First-principles data

monoclinic Al<sub>2</sub>Ge<sub>2</sub>Te<sub>7</sub> (C2/m); PET-OMat-S (machine-learned potential); E<sub>f</sub>: -0.06 eV atom⁻¹
MgTiO3 (R-3), R-3 order with 62% unlike pairs; SCAN+rVV10 (remark: doubtful: it includes the strain energy of another functional's geometry); E<sub>f</sub>: -3.29 eV atom⁻¹ [experiment: MgTiO3 (geikielite, rhombohedral, R-3): formation enthalpy -1573 kJ/mol (298 K)]
Si2H8NO2P (P21/c); PBEsol+D3(BJ) (remark: doubtful: it includes the strain energy of another functional's geometry); E<sub>f</sub>: -0.53 eV atom⁻¹
monoclinic ordered Al<sub>0.5</sub>Ga<sub>0.5</sub>Se (Cm); rVV10; E<sub>f</sub>: -0.66 eV atom⁻¹